Simulation summary

DFT (PBE) run on Cr2O6Ti (Fddd, no. 70) finished: net spin moment = 0.44 μB per atom
r2SCAN+rVV10 run on MoKrI3 (Pmma) finished: net spin moment = 0.00 μB per atom
r2SCAN+rVV10 run on Fe2S4V (Pc, no. 7) finished: net spin moment = 0.00 μB per atom
r2SCAN meta-GGA run on FeO2Y (R-3m, no. 166) finished: net spin moment = 0.00 μB per atom
DFT (PBEsol) run on Lu5Re2O12 (C2/m) finished: net spin moment = 0.00 μB per atom
r2SCAN+rVV10 run on F6HfOSn2 (P-1, no. 2) finished: net spin moment = 0.00 μB per atom
r2SCAN meta-GGA run on MnSi6V2 (C222, no. 21) finished: net spin moment = 0.11 μB per atom
r2SCANh run on AcN3O (P4/nmm, no. 129) finished: net spin moment = 0.00 μB per atom
r2SCAN meta-GGA run on Fe4GaKO8 (P3, no. 143) finished: net spin moment = 0.00 μB per atom
r2SCAN meta-GGA run on F2O4Sr2W (P-1, no. 2) finished: net spin moment = 0.00 μB per atom
r2SCAN meta-GGA run on N4SrTc2 (Cmm2, no. 35) finished: net spin moment = 0.00 μB per atom
r2SCAN meta-GGA run on CaGa2 (I4_1/amd, no. 141) finished: net spin moment = 0.00 μB per atom
r2SCAN meta-GGA run on FeIr4Mn2Sc (Cmmm, no. 65) finished: net spin moment = 1.64 μB per atom
r2SCAN+rVV10 run on As2Mg2O7 (Cm, no. 8) finished: net spin moment = 0.00 μB per atom
r2SCAN meta-GGA run on O8RbS2Ti (C2/m, no. 12) finished: net spin moment = 0.08 μB per atom
r2SCAN meta-GGA run on B2 TiZn (Pm-3m, no. 221) finished: net spin moment = 0.00 μB per atom
DFT (PBEsol) run on Co3SnY2 (P6_3/mmc, no. 194) finished: net spin moment = 0.00 μB per atom
r2SCAN meta-GGA run on MnNi4Zr (F-43m, no. 216) finished: net spin moment = 0.86 μB per atom
DFT (PBE) run on Br2Cd5I8 (C2, no. 5) finished: net spin moment = 0.00 μB per atom
r2SCAN meta-GGA run on BiBr6Cs2Ga (Fm-3m, no. 225) finished: net spin moment = 0.00 μB per atom
HSEsol run on Hg2SnSe4 (I-4) finished: net spin moment = 0.00 μB per atom
r2SCAN meta-GGA run on GaLaZn (Pnma, no. 62) finished: net spin moment = 0.00 μB per atom
DFT (PBE) run on B4CN4 (Cm, no. 8) finished: net spin moment = 0.00 μB per atom
r2SCAN+rVV10 run on GeMgNi (P4/nmm, no. 129) finished: net spin moment = 0.00 μB per atom
r2SCAN meta-GGA run on AuC2CuN2 (Immm, no. 71) finished: net spin moment = 0.00 μB per atom
r2SCAN meta-GGA run on Au2Nb2W (P4/nmm, no. 129) finished: net spin moment = 0.00 μB per atom
DFT (PBE) run on baddeleyite-type NNbO finished: net spin moment = 0.00 μB per atom
r2SCAN+rVV10 run on FeOCl·2H2O (C2/c) finished: net spin moment = 0.00 μB per atom
r2SCAN+rVV10 run on Rh2MnSb (I4/mmm) finished: net spin moment = 1.11 μB per atom
r2SCAN meta-GGA run on Au2Cs2Pt (I4/mmm, no. 139) finished: net spin moment = 0.00 μB per atom
DFT (PBE) run on AgF8Ir (P42_12, no. 90) finished: net spin moment = 0.00 μB per atom
r2SCAN+U+rVV10 run on Cr(OH)Cl2·H2O (Cm) finished: net spin moment = 0.38 μB per atom